Computed values

Formula & Space group & System & Method & Result & lab value \\
\hline
Os & P63/mmc & +2.25% biaxial strain in the (0001) plane & PBEsol & lowest q = 0 optical phonon frequency ν$_{opt}$ (minus sign if imaginary) 167.0 cm⁻¹ & - \\
HfWO$_{5}$ & No. 107 & - & PBE & lowest q = 0 optical phonon frequency ν$_{opt}$ (minus sign if imaginary) -165.5 cm⁻¹ & - \\
Ti$_{2}$CuAl & No. 47 & - & PET-OMat-S (machine-learned potential) & lowest q = 0 optical phonon frequency ν$_{opt}$ (minus sign if imaginary) 153.0 cm⁻¹ & - \\
TiC$_{2}$O$_{6}$ & No. 21 & - & optB88-vdW & lowest q = 0 optical phonon frequency ν$_{opt}$ (minus sign if imaginary) -115.3 cm⁻¹ & - \\
wurtzite zinc(II) oxide & - & +2.4% strain along [0001], no Poisson relaxation & CHGNet 0.3.0 (machine-learned potential) & lowest q = 0 optical phonon frequency ν$_{opt}$ (minus sign if imaginary) 89.56 cm⁻¹ & - \\
Y$_{3}$Sc$_{2}$InN$_{6}$ & No. 8 & - & PET-OMat-S (machine-learned potential) & lowest q = 0 optical phonon frequency ν$_{opt}$ (minus sign if imaginary) 102.2 cm⁻¹ & - \\
rutile TiO2 & P42/mnm & +2.25% biaxial strain in the (001) plane, other dimensions held & PBE & lowest q = 0 optical phonon frequency ν$_{opt}$ (minus sign if imaginary) -169.0 cm⁻¹; one-third of the trace of the high-frequency dielectric tensor 7.862; directionally averaged long-wavelength refractive index 2.804 & unstrained TiO2 (rutile, P42/mnm): electronic permittivity 7.3 (square of refractive index), refractive index 2.9 (larger of the two principal indices) \\
PdO (palladium(II) oxide) & No. 131 & with the lattice vectors of NiO & LDA & lowest q = 0 optical phonon frequency ν$_{opt}$ (minus sign if imaginary) 160.4 cm⁻¹ & - \\